Computed values

Calculations on the reaction NiCp2* → Ni(Cp)* + (Cp)* on Ni/Si-terminated NiSi(111) precovered with 7.8 Ni per nm² (1.54 nm² cell) with r2SCAN+rVV10//rev-vdW-DF2 (remark: the same calculation in rev-vdW-DF2 missed its lab check on clean surfaces' barriers; an adsorbate's ring lies on the surface, and has nearly left its metal) yield an activation barrier from the adsorbed reactant of 0.07 eV. With RPBE on r2SCAN geometries, we obtain for the recoil ejection of N from the surface of N/Mo(100) at a coverage of 2.5 atoms/nm² (kick along the outward normal to the N atom, which has 5 N-Mo bonds to the surface and is outermost, 0.79 nm² cell at 0 K) (remark: the same calculation in r2SCAN missed its lab check on differences between elements' cohesive energies) a frozen-atom removal energy (to take neutral N far away with every atom frozen) of 7.29 eV. Calculations on an O atom (neighbours In at 2.04 Å (which has 5 O), In at 2.06 Å (6 O), In at 2.07 Å (5 O); 2.57 Å from the defect) at an O vacancy holding one H (charge +1; as H on metal; the missing O was bonded to 4 In; nearest metals In at 2.1 Å, In at 2.1 Å, In at 2.4 Å, In at 2.5 Å and In at 3.5 Å) in amorphous In2O3 with LAK ΔSCF on r2SCAN geometries (remark: not checked against measurements; a learned potential made the glass; without the cell's charged background, about 0.2 eV higher per unit of positive charge) yield a core-level O 1s binding-energy shift (relative to its element's mean in the defect-free film) of 0.03 eV. Calculations on extra O atom at an interstitial site near the amorphous Al$_2$O$_3$/amorphous InGaZn$_4$O$_7$ interface (0.3 Å into the amorphous Al2O3 from interface 2, bonded to 3 Al at charge 0, bonded to 3 Al at charge -2) with HSE06 (remark: one site in one model; the defect moves or rebonds away from this site; not converged with the cell's size; this method missed its lab check) yield an effective correlation energy U (charge -1) of -0.45 eV.